Simulation summary

With r2SCAN, we obtain for monoclinic BaMg$_3$Si$_2$ (No. 12) a shear modulus of 34.7 GPa, a Young's modulus of 83.5 GPa, a Poisson ratio of 0.20, a density of 3.06 g/cm³, a hydrostatic bulk modulus of 46.8 GPa and a universal anisotropy index of 0.20.
Calculations on triclinic C$_{18}$H$_{15}$ISn (No. 2) with r2SCAN+rVV10 yield a mean Bader charge (Sn) of 1.55 e, a mean Bader charge (C) of -0.10 e, a mean Bader charge (H) of 0.05 e and a mean Bader charge (I) of -0.47 e.
Calculations on La2Pt4In3Sn (P-4m2) with r2SCAN yield a states at Fermi level with spin-orbit coupling of 0.57 per eV per atom.
Calculations on orthorhombic AuMnSe$_2$ (No. 72) with HSE06 yield a theoretical band gap of 0.00 eV.
With r2SCAN+rVV10, we obtain for K3InNp2S6 (C2/m) a hole mass (along a) of 1.4 m_e, a hole mass (along b) of 1.4 m_e and a hole mass (normal to the ab plane) of 18 m_e.
Calculations on monoclinic AlBaMg$_{11}$ (No. 12) with r2SCAN yield a resistivity times mean free path along worst axis of 27.0 ×10⁻¹⁶ Ω m².
With r2SCAN, we obtain for rhombohedral PSc$_2$Sn (No. 166) an interband ε2 (0.5 eV) of 25, an interband ε2 (0.75 eV) of 25, an interband ε2 (1 eV) of 26, an interband ε2 (1.25 eV) of 28, an interband ε2 (1.5 eV) of 27 and an interband ε2 (2 eV) of 11.
Calculations on tetragonal Mg$_4$Pt$_4$Sc$_5$ (No. 87) with r2SCAN yield an interband ε2 (0.5 eV) of 76, an interband ε2 (0.75 eV) of 47, an interband ε2 (1 eV) of 39, an interband ε2 (1.25 eV) of 27, an interband ε2 (1.5 eV) of 20 and an interband ε2 (2 eV) of 16.